Q: What does r2SCAN give for ZnAuF3 (space group Pca21)?
A: The ΔE_f is -1.82 eV atom⁻¹.

Q: What does r2SCAN+D4 give for Zr3As2Se4 (space group Immm)?
A: The ΔE_f is -1.37 eV atom⁻¹.

Q: What does r2SCAN give for Ba2Ag2WTe5 (space group P-1)?
A: The ΔE_f is -0.86 eV atom⁻¹.

Q: What does vdW-DF-cx give for KSbTe2 (space group C2/c)?
A: The ΔE_f is -0.46 eV atom⁻¹.

Q: What does r2SCAN give for Sr3Nb2CS4 (space group P2/m)?
A: The ΔE_f is -1.79 eV atom⁻¹.

Task: estimate the r2SCAN result for Zr2MnCoSi2 (space group P21/m).
Answer: ΔE_f -0.78 eV atom⁻¹

Q: What does r2SCAN+rVV10 give for Fe2SiO3Se (space group Pbam)?
A: The ΔE_f is -1.75 eV atom⁻¹.

Q: What does r2SCAN give for Ba2Sr3O5 (space group R-3m)?
A: The ΔE_f is -2.81 eV atom⁻¹.

Task: estimate the r2SCAN result for Fe4NiPd3 (space group I4/mmm).
Answer: ΔE_f -0.09 eV atom⁻¹

Task: estimate the r2SCAN+rVV10 result for Bi2PtO5 (space group P1) (no spin).
Answer: ΔE_f -1.10 eV atom⁻¹

Task: estimate the r2SCAN result for Mo3Fe10Al20Si6 (space group I4/mmm).
Answer: ΔE_f -0.28 eV atom⁻¹

Q: What does r2SCAN+U+rVV10 give for YTiAsO6 (space group P312)?
A: The ΔE_f is -2.83 eV atom⁻¹.

Task: estimate the r2SCAN+rVV10 result for Bi2ZrO5 (space group P21/c).
Answer: ΔE_f -2.20 eV atom⁻¹

Task: estimate the r2SCAN+rVV10 result for MoTcBr7 (space group R-3m).
Answer: ΔE_f -0.43 eV atom⁻¹

Q: What does r2SCAN give for La3Ag3Al2 (space group P21/m)?
A: The ΔE_f is -0.38 eV atom⁻¹.

Q: What does r2SCAN give for YMgFeCo3 (space group R3m)?
A: The ΔE_f is -0.06 eV atom⁻¹.

Task: estimate the r2SCAN+U result for Fe2V2O7 (space group Fdd2).
Answer: ΔE_f -2.08 eV atom⁻¹

Q: What does r2SCAN+rVV10 give for Cu3Sn2O5 (space group P1)?
A: The ΔE_f is -1.28 eV atom⁻¹.

Q: What does r2SCAN+rVV10 give for AgSbTe (space group P2/c)?
A: The ΔE_f is -0.01 eV atom⁻¹.

Task: estimate the r2SCAN result for KPb4B3N6 (space group Im-3m).
Answer: ΔE_f -0.08 eV atom⁻¹

Task: estimate the r2SCAN+rVV10 result for Hg2ZnS3 (space group P1).
Answer: ΔE_f -0.46 eV atom⁻¹

Task: estimate the r2SCAN+rVV10 result for NiSO3·5H2O (space group P1).
Answer: ΔE_f -1.11 eV atom⁻¹

Task: estimate the r2SCAN+rVV10 result for GaNbSbO5 (space group P-3m1).
Answer: ΔE_f -2.00 eV atom⁻¹

Q: What does r2SCAN give for Li2CdSnGe (space group Imma)?
A: The ΔE_f is -0.25 eV atom⁻¹.

Task: estimate the r2SCAN result for Ba2ScCrN4 (space group Pca21).
Answer: ΔE_f -1.09 eV atom⁻¹

Task: estimate the r2SCAN+rVV10 result for Ca2SnGe5Se8 (space group Cmmm).
Answer: ΔE_f -0.71 eV atom⁻¹

Q: What does r2SCAN give for La2Rh3C2 (space group C2/m)?
A: The ΔE_f is -0.38 eV atom⁻¹.

Q: What does r2SCAN give for BaWF8 (space group P-1)?
A: The ΔE_f is -3.30 eV atom⁻¹.

Q: What does r2SCAN+rVV10 give for Ga3P4 (space group P-1)?
A: The ΔE_f is -0.39 eV atom⁻¹.

Q: What does r2SCAN+rVV10 give for Li2C2O4·10H2O (space group P-1)?
A: The ΔE_f is -1.19 eV atom⁻¹.

Q: What does r2SCAN give for Gd3Ni2Pb (space group Pmmn)?
A: The ΔE_f is -0.35 eV atom⁻¹.

Q: What does r2SCAN+rVV10 give for Hf3Te5 (space group P-1)?
A: The ΔE_f is -0.94 eV atom⁻¹.